Simulation summary

RhPdZnGa, (110) slab, about 8 Å thick, with Cd for the outermost Ga by GGA-PBEsol (remark: doubtful) => workfunction 4.63 eV
orthorhombic Mg₆Pd₅Sn(001) in Immm, no. 71, 13.3 Å film by GGA-PBEsol => workfunction 4.05 eV